Calculated properties

one O atom on free-standing pristine graphene was studied in r2SCAN+rVV10 (remark: bonds of the sheet break open; the atom probably desorbs more easily than it passes), where its zero-point correction to the barrier to pass through the sheet from where it lands equals 0.02 eV.
unsupported defect-free monolayer hexagonal BN carrying a single sulfur atom was studied in r2SCAN+rVV10 (remark: bonds of the sheet break open; the atom probably desorbs more easily than it passes), where its zero-point correction to the barrier to pass through the sheet from where it lands equals 0.02 eV.
Within r2SCAN+rVV10, atomic fluorine (one atom) on free-standing pristine ML 1H-WS2 (remark: the atom probably desorbs more easily than it passes) is found to have a zero-point correction to the barrier to pass through the sheet from where it lands of 0.02 eV.